Computed values

H2O adsorbed on fluorinated monoclinic HfO2(001) with 7.6 bridging F per nm², molecular adsorption, coverage 0.95 nm⁻² / r2SCAN+rVV10 (remark: one of several forms of this termination; the surface is metastable, as it has a lower form) / shortest O-Hf bond length between adsorbate and surface 2.26 Å / shortest O-H···O hydrogen bond length, from the adsorbate's H to the acceptor 1.90 Å / maximum change in O–H bond length upon adsorption 0.025 Å